Calculated properties

* beta-gallia in C2/m, #12, substitutional Ti on the Ga site (TiGa), 4i lattice site, nearest-neighbour shell of 6 O atoms, mean separation 2.00 Å: r2SCAN nearest-neighbour Ti–O distance, charge state +1 1.89 angstrom, Ti dopant offset from the lattice site at q = +1 0.07 angstrom
* wurtzite beryllium monoxide in P63mc, #186, substitutional Ti on the Be site (TiBe): r2SCAN nearest-neighbour Ti–O distance, charge state -1 1.98 angstrom, Ti dopant offset from the lattice site at q = -1 0.24 angstrom, nearest-neighbour Ti–O distance, charge state -4 1.93 angstrom, Ti dopant offset from the lattice site at q = -4 0.47 angstrom
* ZrO2 in P42/nmc, Ti on Zr's site: HSE06 (remark: this charge state isn't settled) nearest-neighbour Ti–O distance, charge state +2 1.84 angstrom, Ti dopant offset from the lattice site at q = +2 0.40 angstrom, nearest-neighbour Ti–O distance, charge state 0 1.87 angstrom, Ti dopant offset from the lattice site at q = 0 0.00 angstrom, nearest-neighbour Ti–O distance, charge state -1 2.01 angstrom, Ti dopant offset from the lattice site at q = -1 0.00 angstrom
* ordered Hf0.5Zr0.5O2 in Cmmm, #65, Ti at an interstitial site (Ti_i): r2SCAN (remark: this charge state isn't settled) nearest-neighbour Ti–O distance, charge state 0 2.13 angstrom
* YAG (yttrium aluminium garnet), Ti at an interstitial site (Ti_i): r2SCAN nearest-neighbour Ti–O distance, charge state +4 1.80 angstrom, nearest-neighbour Ti–O distance, charge state +3 1.80 angstrom, nearest-neighbour Ti–O distance, charge state +2 1.93 angstrom, nearest-neighbour Ti–O distance, charge state +1 2.09 angstrom, nearest-neighbour Ti–O distance, charge state 0 2.09 angstrom
* sinoite (disilicon dinitride oxide), substitutional Ti on the Si site (TiSi): DD-RSH-CAM (remark: this charge state isn't settled) nearest-neighbour Ti–O distance, charge state +1 1.81 angstrom, Ti dopant offset from the lattice site at q = +1 0.12 angstrom, nearest-neighbour Ti–O distance, charge state 0 1.77 angstrom, Ti dopant offset from the lattice site at q = 0 0.09 angstrom, nearest-neighbour Ti–O distance, charge state -1 1.82 angstrom, Ti dopant offset from the lattice site at q = -1 0.20 angstrom
* LiNbO3-type lithium metatantalate, substitutional Ti on the Ta site (TiTa): HSE06 (remark: this charge state isn't settled) nearest-neighbour Ti–O distance, charge state +3 1.76 angstrom, Ti dopant offset from the lattice site at q = +3 0.61 angstrom, nearest-neighbour Ti–O distance, charge state +2 1.78 angstrom, Ti dopant offset from the lattice site at q = +2 0.41 angstrom, nearest-neighbour Ti–O distance, charge state -1 1.86 angstrom, Ti dopant offset from the lattice site at q = -1 0.06 angstrom
* B-niobia, substitutional Ti on the Nb site (TiNb): HSE06 nearest-neighbour Ti–O distance, charge state +3 1.79 angstrom, Ti dopant offset from the lattice site at q = +3 0.49 angstrom, nearest-neighbour Ti–O distance, charge state +2 1.84 angstrom, Ti dopant offset from the lattice site at q = +2 0.55 angstrom, nearest-neighbour Ti–O distance, charge state -1 1.74 angstrom, Ti dopant offset from the lattice site at q = -1 0.04 angstrom
* alpha-aluminium oxide, Ti at an interstitial site (Ti_i): r2SCAN (remark: the guest may have taken a host atom's site) nearest-neighbour Ti–O distance, charge state +4 1.82 angstrom, nearest-neighbour Ti–O distance, charge state +3 1.91 angstrom
* cubic yttrium(III) oxide in Ia-3, #206, substitutional Ti on the Y site (TiY), Wyckoff 8a site, 6-fold coordinated by O, mean neighbour distance 2.28 Å: DD-RSH-CAM (remark: this charge state isn't settled) nearest-neighbour Ti–O distance, charge state -3 2.05 angstrom, Ti dopant offset from the lattice site at q = -3 0.03 angstrom
* monoclinic HfO2 in P21/c, Ti on Hf's site: HSE06 (remark: this charge state isn't settled) nearest-neighbour Ti–O distance, charge state +2 1.89 angstrom, Ti dopant offset from the lattice site at q = +2 0.24 angstrom, nearest-neighbour Ti–O distance, charge state 0 1.87 angstrom, Ti dopant offset from the lattice site at q = 0 0.10 angstrom, nearest-neighbour Ti–O distance, charge state -1 2.01 angstrom, Ti dopant offset from the lattice site at q = -1 0.05 angstrom
* ferroelectric lithium metaniobate, Ti at an interstitial site (Ti_i): DD-RSH-CAM (remark: this charge state isn't settled) nearest-neighbour Ti–O distance, charge state +2 1.96 angstrom
* cubic cerium(IV) oxide, Ti at an interstitial site (Ti_i): r2SCAN nearest-neighbour Ti–O distance, charge state +2 2.21 angstrom
* tungstic oxide (WO3) in P21/c, #14, substitutional Ti on the W site (TiW): DD-RSH-CAM (remark: this charge state isn't settled) nearest-neighbour Ti–O distance, charge state +2 1.76 angstrom, Ti dopant offset from the lattice site at q = +2 0.64 angstrom, nearest-neighbour Ti–O distance, charge state +1 1.77 angstrom, Ti dopant offset from the lattice site at q = +1 0.49 angstrom, nearest-neighbour Ti–O distance, charge state -2 1.73 angstrom, Ti dopant offset from the lattice site at q = -2 0.07 angstrom